## Al2AsSb (space group R3m)
LAK results
remark: doubtful: it includes the strain energy of another functional's geometry
formation energy from the elements: -0.36 eV atom⁻¹

## Nb₇Si (space group I4/mmm)
DFT (LDA) results
formation energy from the elements: -0.10 eV atom⁻¹

## LaO₆PtSb (space group P312)
DFT-r2SCAN results
formation energy from the elements: -2.02 eV atom⁻¹

## CoIrO₆Pb (space group P3̄1m)
DFT-PBEsol results
remark: doubtful
formation energy from the elements: -0.91 eV atom⁻¹

## Al₃Ga₅NSb₇ (space group Pmm2)
DFT (LDA) results
formation energy from the elements: -0.10 eV atom⁻¹

## Ba8Cu3Au3Zn2 (space group P1)
SG4 results
remark: doubtful: it includes the strain energy of another functional's geometry
formation energy from the elements: -0.23 eV atom⁻¹

## CuScSe₂ (space group P3m1)
DFT-PBEsol results
formation energy from the elements: -1.11 eV atom⁻¹

## FeNiPt2 (space group P-1)
DFT-PBEsol results
formation energy from the elements: -0.15 eV atom⁻¹

## ordered Sn₀.₅Ge₀.₅Se (space group C2/m)
AM05 results
remark: doubtful: it includes the strain energy of another functional's geometry
formation energy from the elements: -0.37 eV atom⁻¹

## AgCo₇ (space group P6̄m2)
DFT-PBEsol results
formation energy from the elements: 0.19 eV atom⁻¹

## NaNbS₃ (space group Amm2)
RPA@r²SCAN results
remark: doubtful: it includes the strain energy of another functional's geometry
formation energy from the elements: -1.02 eV atom⁻¹

## AlGa₂InSb₄ (space group I4̄)
DFT (LDA) results
formation energy from the elements: -0.13 eV atom⁻¹

## C₃Hf₂Mo₂ (space group R3m)
DFT-PBEsol results
formation energy from the elements: -0.49 eV atom⁻¹

## La4IrO7 (space group C2/m)
DFT-r2SCAN results
formation energy from the elements: -3.21 eV atom⁻¹

## BePb₅S₃Se₃ (space group P3m1)
DFT-PBEsol results
formation energy from the elements: -0.36 eV atom⁻¹

## Au₃In₄Ni₅ (space group P3m1)
DFT-r2SCAN results
formation energy from the elements: -0.03 eV atom⁻¹